Crystal & Space group & Functional & Result \\
\hline
Al$_{2}$Au$_{9}$Sr & #141 & DFT (r2SCAN) & mean imaginary part of the interband dielectric function from 800 to 2500 nm 55 \\
Hf3Zr2In & Cmmm & DFT (r2SCAN) & V$_{zz}$(Zr) 1.30 ×10²¹ V/m²; (V$_{xx}$ − V$_{yy}$)/V$_{zz}$ at the Zr site 0.14; Zr quadrupolar coupling constant C$_{Q}$ (absolute value) 5.52 MHz; highest NQR transition frequency for Zr 1.65 MHz; V$_{zz}$(In) 4.63 ×10²¹ V/m²; (V$_{xx}$ − V$_{yy}$)/V$_{zz}$ at the In site 0.17 \\
Mg$_{2}$BaSi$_{2}$ & #139 & DFT (r2SCAN) & Mg quadrupolar coupling constant C$_{Q}$ (absolute value) 1.30 MHz; highest NQR transition frequency for Mg 0.389 MHz; V$_{zz}$(Si) 3.65 ×10²¹ V/m²; (V$_{xx}$ − V$_{yy}$)/V$_{zz}$ at the Si site 0.00 \\
SmNi2P2 & I4/mmm & DFT (r2SCAN) & density of states at the Fermi level 0.33 per eV per atom \\